Calculated properties

We ran PBEsol ΔSCF on HSE06 geometries on an Al atom (bonded to 4 O at 1.74 to 1.85 Å; 3.3 Å from the defect's centre; 4.8 Å into the amorphous Al2O3 from the interface at the Ga face (0001) of Al0.25Ga0.75N) at interstitial H (charge +1; 4.9 Å into the amorphous Al2O3 from the interface at the N face (000-1) of Al0.25Ga0.75N) in a stack of Al₂O₃ film on the Al₀.₂₅Ga₀.₇₅N(0001) substrate (remark: atoms' shifts narrowly missed their lab check; one small model of the interface; the glass has partly ordered; the frozen core made Al's shifts 12% off in test molecules; includes this model's interface dipole) and found that its Al 2p CLS vs. the mean BE in the defect-free Al₀.₂₅Ga₀.₇₅N interior is 1.86 eV, its initial-state part of ΔEB(Al 2p) w.r.t. the mean EB of interior sites in Al₀.₂₅Ga₀.₇₅N with the defect absent is 1.11 eV and its Al 2p core-level shift due to final-state screening, measured from the interior average of the Al₀.₂₅Ga₀.₇₅N with the defect absent is 0.75 eV. We ran DFT (r2SCAN) on B on Si's site next to P on Si's site in 4H-SiC (space group P63mc) (4H polytype, charge 0, Cs symmetry, local vibrational mode: the 2nd highest of 3 found about its light atoms, in a phonon gap) (remark: its lab check passed, but had no case like this; the defect has a further local mode, which wasn't calculated) and found that its change in harmonic wavenumber when the defect's boron-11 atom is replaced by boron-10 is 7.2 cm⁻¹. We ran CCSD(T)//ωB97X-D3(BJ) on the gas-phase dissociative ionization e⁻ + GaMe3(NHMe2) → GaMe2(NHMe2)⁺ + CH3 + 2 e⁻ (remark: not checked against measurements) and found that its thermodynamic threshold energy at 0 K is 8.15 eV. When the reaction Al-O + H2 → Al-H + H-O of one molecule with one Al-O bond in LaAlO₃ with an amorphous structure (at one 1.71 Å bond picked for a low product, with the attacked Al bonded to 4 O, and the leaving O to 1 Al and 2 La at angles of 128° and 130° to the bond) is calculated with PBE0-D3(BJ) on r2SCAN+rVV10 geometries (remark: a learned potential made the glass), the theoretical band gap at Γ of the host cell before the molecule is added is 5.87 eV. When a Ga atom (bonded to 4 O at 1.82 to 1.86 Å) in amorphous gallium-zinc oxide (5:1 Ga:Zn) (defect-free, quenched sample 7) is calculated with r2SCAN with semicore states (remark: such values missed their lab check; a learned potential made the glass), the ⁷¹Ga quadrupolar coupling constant C_Q is -10.2 MHz. We ran DD-PBE0 on HSE06 geometries on Ga on Al's site next to Li on Al's site in wurtzite AlN (space group P63mc) (charge +1, spin 3/2, about Cs symmetry, nucleus: Al with 4 N at 1.87 to 1.89 Å, 3.81 Å from the atom with the most spin, mean of 2 alike) and found that its quadrupole coupling constant CQ(²⁷Al) is 3.65 MHz and its spin-up minus spin-down electron count in the atom's Voronoi cell is -0.002 electrons. When the gas-phase dissociative ionization e⁻ + Zr(NH2)(NMe2) → Zr(NH2) + NMe2⁺ (rearranged) + 2 e⁻ is calculated with B2GP-PLYP-D3(BJ)//ωB97X-D3(BJ) (remark: not checked against measurements; a ground state's spin is unsure; spin-contaminated), the thermodynamic threshold energy at 0 K is 9.59 eV. We ran TASK on N replacing O near the interface of an amorphous Al₂O₃ layer on amorphous InGaZnO₄ (0.4 Å into the amorphous Al2O3 from interface 2, at a site bonded to 2 Al + 2 In) (remark: one site in one model; a metastable level in HSE06; the glass itself may hold the carrier; includes a wider rearrangement of the stack; the same calculation in HSE06 missed its lab check) and found that its Et − Ev (+2/+1), a-InGaZnO₄ is 0.48 eV. When an intermediate in the gas-phase exchange of ligands between Co(CH₂CHCH₂)(CO)₃ and Al(CH₃)₃ to give Co(CH₃)(CO)₃ and Al(CH₂CHCH₂)(CH₃)₂ (singlet, with both the old and the new bonds) is calculated with r2SCAN-D4//ωB97X-D3(BJ) (remark: not checked against measurements), the ΔH_298 with respect to the isolated reactants is 53.7 kJ/mol. When a pair made of a Sr substitutional on Hf and a Ta substitutional on Hf in HfZrO₄ (space group #7) (polar orthorhombic phase, Hf and Zr in alternate (001) planes, charge 0, spin 1/2, about C1 symmetry, nucleus: Zr with 7 O at 2.01 to 2.33 Å, 2.1 Å from the atom with the most spin) is calculated with r2SCAN on HSE06 geometries (remark: this charge is never the stable one), the quadrupole interaction constant eQV_zz/h for zirconium-91 is -16.2 MHz and the spin-up minus spin-down electron count in the atom's Voronoi cell is -0.012 electrons. When the reaction MoI4* → MoI3* + I* on Si-terminated tetragonal MoSi2(112) precovered with 6.5 CH3 per nm² (1.24 nm² cell) is calculated with harmonic transition-state theory on rev-vdW-DF2 (remark: this method missed its lab check on clean surfaces' barriers; the surface itself rearranges; the layer has a lower arrangement that the search missed; the barrier may be far too high, as the path may not begin at the reactant's lowest pose; the layer rearranges into a higher form than its reference, and a lower one may exist; close to its periodic image, so may depend on the cell's size; may include a further rebuilding of the surface; getting through the layer probably has a higher barrier; may be too fast, as any rise to the separated fragments isn't counted), the decadic logarithm of the forward rate coefficient in s⁻¹ at 200 °C is 1.9, the decadic logarithm of the forward rate coefficient in s⁻¹ at 300 °C is 3.5 and the decadic logarithm of the forward rate coefficient in s⁻¹ at 400 °C is 4.5. When the reaction H₂O* + Cl* → HCl* + OH* on Ni/Si-terminated NiSi(010) (axes b < a < c) is calculated with r2SCAN+rVV10//rev-vdW-DF2 (remark: not checked against measurements), the reaction energy with each species adsorbed separately is 0.60 eV. We ran r2SCAN with half a core hole on an O atom (neighbours Zn at 1.93 Å (which has 4 O), Zn at 1.98 Å (4 O), Zn at 1.99 Å (3 O), Zn at 2.23 Å (4 O); 3.94 Å from the defect) at an O vacancy (charge +2; the missing O was bonded to 4 Zn; nearest metals Zn at 2.0 Å, Zn at 2.2 Å, Zn at 2.6 Å, Zn at 2.9 Å and Zn at 3.3 Å) in amorphous Ga-Zn oxide (Ga:Zn = 1:5) (1 eV broadening, energy scale calibrated to ZnO's measured peak) (remark: such values missed their lab check; a learned potential made the glass) and found that its leading-edge position of the O K-edge XAS at σ_abs = 0.25 Mb is 531.57 eV, its center of gravity of the O K-edge absorption from 528 to 548 eV is 538.91 eV, its energy of the 1st of 3 peaks in the oxygen K-edge X-ray absorption spectrum is 533.8 eV, its position of the 2nd of 3 oxygen K-edge absorption peaks is 538.5 eV and its oxygen K-edge NEXAFS peak position (3rd peak out of 3) is 544.2 eV. We ran hybrid DFT (HSE06) on N-vacancy defect near the interface between HfO₂ and GaN(0001) (1.5 Å into the GaN from interface 1, the Ga face, (0001), of GaN against HfO2, at a site bonded to 4 Ga) (remark: one site in one model; a metastable level; this method missed its lab check) and found that its 0/-1 trap level above the GaN valence band edge is 2.64 eV, its E_CBM(GaN) − ε(0/-1) is 0.57 eV, its Et − Ev (0/-1), a-HfO₂ is 3.71 eV and its thermodynamic transition level (0/-1), energy below the conduction band minimum of amorphous HfO₂ is 1.85 eV. When a free-standing 1.86 nm thick (100) film of ScAl (space group Pm-3m) (11 atomic layers, both faces Al-terminated, 300 K, current along [011]) is calculated with RPBE on rescaled r2SCAN geometries (remark: not checked against measurements), the ballistic conductance divided by width (Gb/W) is 10.4 G₀/nm, the ballistic conductance per unit cross-sectional area is 0.431 ×10¹⁵ S/m², the ballistic conductance per area normalized to the bulk value is 1.11 and the fraction of bulk conductivity at the same constant scattering time is 1.05. We ran transition-state theory with Eckart tunneling on PW6B95-D3(BJ)//ωB97X-D3(BJ) on the gas-phase silylation Cu(dmap)2 + Si2H6 → Cu(SiH3)(dmap) + SiH3OCH(CH2N(CH3)2)(CH3) (dmap: 1-dimethylamino-2-propoxide) (remark: not checked against measurements) and found that its base-10 logarithm of the limiting high-pressure rate constant k∞ in cm³ molecule⁻¹ s⁻¹ at 100 °C is -19.6, its base-10 logarithm of the limiting high-pressure rate constant k∞ in cm³ molecule⁻¹ s⁻¹ at 200 °C is -18.8, its base-10 logarithm of the limiting high-pressure rate constant k∞ in cm³ molecule⁻¹ s⁻¹ at 300 °C is -18.2 and its base-10 logarithm of the limiting high-pressure rate constant k∞ in cm³ molecule⁻¹ s⁻¹ at 400 °C is -17.8. When the aqueous oxidation of the Si-H bond of SiH(SiH3)2-H (a cluster model of silicon) by HO2⁻ (no further explicit waters, etchant at 1 mol/L, multistep oxidation) is calculated with PBE0-D3(BJ)/SMD//B3LYP-D4 (remark: this method missed its lab check; with so few waters the barrier may be far off), the maximum Gibbs energy rise from the reactants or any minimum to a later transition state at 25 °C is 41.9 kJ/mol and the log10 of the Eyring rate constant per bond (s⁻¹) at 25 °C and 1 M etchant is 5.4. We ran harmonic transition-state theory on RPBE//rev-vdW-DF2 on the reaction H₂* + O* → OH* + H* on Ru(101̄5) precovered with 8.9 O per nm² (1.35 nm² cell) (remark: the layer rearranges into a higher form than its reference, and a lower one may exist; the search may have missed a lower arrangement of the layer) and found that its log10 of the forward rate constant in site⁻¹ s⁻¹ at 200 °C and unit coverages is 6.7, its log10 of the forward rate constant in site⁻¹ s⁻¹ at 300 °C and unit coverages is 7.6 and its log10 of the forward rate constant in site⁻¹ s⁻¹ at 400 °C and unit coverages is 8.3. When the elementary step MoBr₄* + SiI₃* → MoBr₃* + SiBrI₃* on Si-terminated Mo₅Si₃(110) is calculated with optB88-vdW//rev-vdW-DF2 (remark: this method puts whole depositions too far uphill), the reaction energy with each species adsorbed separately is -1.68 eV. When a Ni substitutional on Ti in anatase TiO₂ (charge 0, atom: O with 1 Ni at 1.87 Å and 2 Ti at 1.94 Å, 1.9 Å from the defect) is calculated with HSE06 ΔSCF on r2SCAN geometries (remark: such values missed their lab check; metastable, as the same atoms form a lower defect), the change in oxygen 1s binding energy from its perfect-crystal value is 0.08 eV. When a pair made of H in an interstitial position and interstitial O in cubic Y₂O₃ (space group #206) (charge 0, spin 1/2, about C1 symmetry) is calculated with hybrid DFT (HSE06) (remark: this charge is never the stable one), the total spin population on the H atoms is 0.00 electrons, the total spin population on the O atoms is 1.01 electrons and the total spin population on the Y atoms is -0.01 electrons. When interstitial Ru inside the layer in free-standing monolayer 2H-WSe2 is calculated with hybrid DFT (HSE06) (remark: the same atoms are lower as another defect; a hybrid suits the metal reservoir poorly; not checked against measurements), the neutral defect formation energy (hcp ruthenium reference) is 4.65 eV. We ran r2SCAN ΔSCF on a metal with a share of the trapped electrons at an O vacancy holding one H (charge -1; with two electrons trapped on metals) in amorphous indium-gallium oxide (3:1 In:Ga) (remark: not checked against measurements; a learned potential made the glass; without the cell's charged background, about 0.2 eV higher per unit of positive charge; most sites may ionize in a larger cell; some sites aren't minima in HSE06; some sites include a lasting rearrangement of the glass; most sites are probably less stable than at charge +1) and found that its mean In 3d core-level binding-energy shift over the 3 sites bonded to 3 O (relative to the In mean in the defect-free film) is -0.37 eV, its mean In 3d core-level binding-energy shift over the 14 sites bonded to 4 O (relative to the In mean in the defect-free film) is -0.53 eV and its mean In 3d core-level binding-energy shift over the 6 sites bonded to 5 O (relative to the In mean in the defect-free film) is -0.42 eV. We ran PBEsol on rescaled r2SCAN geometries on N migration by the interstitial mechanism in W2C (space group P-31m) (at rest N takes a site of C and pushes that atom out) (remark: not checked against measurements; the lowest interstitial has a host atom off its site, which may take a high barrier to reach; in the undisturbed crystal it would dissolve less, bind to vacancies more strongly and perhaps move faster; reaching this path from the most stable site may cost more) and found that its diffusion barrier in the (001) plane without zero-point correction is 1.28 eV and its activation energy for migration in the (001) plane including r2SCAN zero-point energy is 1.26 eV.